Simulation summary

compound, functional, result
tetragonal MoO2(101)/Au(111) interface, r²SCAN+rVV10, work of separation 1.29 J/m²; shortest distance across 2.59 Å
BaNb4O6(001)/Ru(10-10) interface, r²SCAN+rVV10, work of separation 2.78 J/m²; shortest distance across 2.18 Å; contact potential -1.77 eV